First-principles data

a shorted capacitor of wurtzite Al0.67Sc0.33N (0001) on Pt(111) and under Nb-ended NbN(111) (8 cation planes thick, ordered alloy with zigzag chains of the rarer cation, fcc Pt and rock-salt NbN strained to fit the film, abrupt single-domain model) was studied in PBEsol on r²SCAN+rVV10 geometries (remark: not checked against measurements; the top electrode is strained by up to 5.0%; a band edge is near the Fermi level in r2SCAN+rVV10, so carriers may spill into the film; such voltages were far off in lab checks, mostly with the wrong sign), where its built-in voltage (ΦBn,top − ΦBn,bottom)/q at D = 0 equals -1.09 V. Within LDA on r²SCAN+rVV10 geometries, a short-circuited Mo(110)/wurtzite Al0.67Sc0.33N(0001)/Mo(110) capacitor (8 cation planes thick, ordered alloy with zigzag chains of the rarer cation, bcc Mo strained to fit the film, abrupt single-domain model, with Ta in place of the metal of the electrode's first plane at its top interface) (remark: not checked against measurements; such voltages were far off in lab checks, mostly with the wrong sign) is found to have a built-in voltage (ΦBn,top − ΦBn,bottom)/q at D = 0 of -0.15 V. Within TASK on r²SCAN+rVV10 geometries, (001)-oriented polar orthorhombic Hf0.5Zr0.5O2 (space group Pca2_1) between short-circuited oxygen-terminated IrO2(100) electrodes (8 cation planes thick, ordered alloy, rutile IrO2 strained to fit the film, abrupt single-domain model, polarization counted from cubic fluorite, with 1 O added for each outermost cation at its top interface) (remark: not checked against measurements; carriers spilled into the film in r2SCAN+rVV10, so barriers and fields reflect a pinned band edge, not the interface; such voltages were far off in lab checks, mostly with the wrong sign) is found to have a built-in voltage (ΦBn,top − ΦBn,bottom)/q at D = 0 of 2.02 V. a slab of Pca2_1 Hf0.5Zr0.5O2(111) in contact on both sides with the (111) surface of short-circuited platinum electrodes (6 cation planes thick, ordered alloy, fcc Pt strained to fit the film, abrupt single-domain model, polarization counted from cubic fluorite, with 1/2 N added for each outermost cation at its top interface) was studied in TASK on r²SCAN+rVV10 geometries (remark: not checked against measurements; an electrode reconstructed; such voltages were far off in lab checks, mostly with the wrong sign), where its built-in voltage (ΦBn,top − ΦBn,bottom)/q at D = 0 equals 0.11 V. Within r²SCAN+rVV10, a wurtzite-phase Al0.67Sc0.33N (0001) layer between two grounded Ti-terminated TiN (111) contacts (8 cation planes thick, ordered alloy with zigzag chains of the rarer cation, rock-salt TiN strained to fit the film, abrupt single-domain model, with 1 N removed and 1 O added for each outermost cation at its top interface) (remark: not checked against measurements; the electrode is strained by up to 5.6%; a band edge is near the Fermi level in r2SCAN+rVV10, so carriers may spill into the film; such voltages were far off in lab checks, mostly with the wrong sign) is found to have a built-in voltage (ΦBn,top − ΦBn,bottom)/q at D = 0 of -0.55 V. Within LDA on r²SCAN+rVV10 geometries, (001)-oriented polar orthorhombic Hf0.5Zr0.5O2 (space group Pca2_1) between short-circuited tantalum-terminated TaN(111) electrodes (8 cation planes thick, ordered alloy, rock-salt TaN strained to fit the film, abrupt single-domain model, polarization counted from cubic fluorite, with 1/2 O added and 1/2 H added for each outermost cation at its top interface) (remark: not checked against measurements; an electrode reconstructed; a band edge may be pinned at the Fermi level; such voltages were far off in lab checks, mostly with the wrong sign) is found to have a built-in voltage (ΦBn,top − ΦBn,bottom)/q at D = 0 of -0.42 V.